DFT results

formula  space group  case  theory  remark  result
monoclinic HfO2  P21/c  S on O's site next to a vacancy of O, charge +2, on the O site with 3 Hf at 2.04 to 2.14 Å  r2SCAN  such values missed their lab check  O 1s binding energy shift relative to defect-free bulk in the initial-state approximation (single atom 2.5 Å from the defect centre) 0.65 eV; O 1s binding energy shift relative to defect-free bulk in the initial-state approximation (single atom 2.6 Å from the defect centre) 0.51 eV; O 1s binding energy shift relative to defect-free bulk in the initial-state approximation (single atom 2.8 Å from the defect centre) 0.28 eV; O 1s binding energy shift relative to defect-free bulk in the initial-state approximation (single atom 3.0 Å from the defect centre) 0.87 eV; O 1s binding energy shift relative to defect-free bulk in the initial-state approximation (single atom 3.1 Å from the defect centre) 0.28 eV; O 1s binding energy shift relative to defect-free bulk in the initial-state approximation (single atom 3.2 Å from the defect centre) 0.25 eV
HfO2 with the monoclinic P21/c structure and 6.25% cationic substitution by Si  -  film constrained in plane to the (111) net of the polar phase, biaxially strained by +1%, own lowest-energy orientation, alloy modeled by one Hf30Si2O64 SQS  r2SCAN  not checked against measurements; the monoclinic phase is strongly distorted  ⟨ε^S⟩, static relative permittivity 25.4; static permittivity normal to the film at fixed strain, with its long axis at about 55° to the film's normal, its twofold axis at about 55° to the film's normal and the normal within its acute angle 22.2; ε_∞ (mean) 4.46; smallest principal component of the clamped static dielectric tensor 16.9; ε_2^S (static, ε_1^S ≤ ε_2^S ≤ ε_3^S, principal values) 24.7; maximum principal static dielectric constant, strain-clamped 34.7
low-density non-crystalline InGaZnO4 (mass density 5.24 g/cm³)  -  O atom (bonded to 1 In, 1 Ga and 1 Zn; 2.78 Å from the defect) at an O vacancy holding one H (charge +1; as H on metal; the missing O was bonded to 1 Ga and 2 Zn; nearest metals Ga at 1.6 Å, Zn at 2.0 Å, Zn at 2.1 Å, Zn at 3.4 Å and Ga at 3.6 Å)  r2SCAN  not checked against measurements; a learned potential made the glass; without the cell's charged background, about 0.2 eV higher per unit of positive charge; with the core hole its sign may differ  initial-state chemical shift of the O 1s binding energy from its mean in the defect-free film 0.06 eV; O 1s binding energy shift in the initial-state approximation, relative to the same atom without the defect 0.11 eV
zinc-blende SiGe  F-43m  P on Ge's site next to a vacancy of Si, an ordered alloy, charge -2, spin 1/2, about Cs symmetry, nucleus: Ge with 3 Si at 2.42 to 2.47 Å, with the most spin, mean of 2 alike  DD-PBE0 on HSE06 geometries  the isotropic part lacks core polarization  ⁷³Ge isotropic HF parameter a -187 MHz; b(⁷³Ge) (hyperfine tensor with A∥ = a + 2b) -6.99 MHz
gas-phase ion-pair formation e⁻ + BCl2(Me-amd) → BCl(Me-amd)⁺ + Cl⁻ + e⁻  -  Me-amd: N,N'-dimethylacetamidinato  r2SCAN-D4//ωB97X-D3(BJ)  not checked against measurements  thermochemical reaction threshold ΔE(0 K) 6.32 eV
gaseous Ru(dmpd)(CH3)  -  dmpd: 2,4-dimethylpentadienyl  ωB97X-D3(BJ)  -  electric dipole moment 2.42 D
the reaction CH3CC* → CH2CC* + H* on Sc/Si-terminated ScSi(010) (axes c < a < b)  -  -  rev-vdW-DF2  this method missed its lab check  E_a from the adsorbed reactant 0.82 eV
Al(CH3CH(CH2)CH3)2Br/Al3Ta(110) (Al-terminated)  -  -  r2SCAN+rVV10//rev-vdW-DF2  the same calculation in rev-vdW-DF2 missed its lab check; some starts fell apart, so it may be short-lived  E_ads (negative if bound) -1.88 eV; E_form using solid Al and HBr, CH4 and H2 gases as references 2.73 eV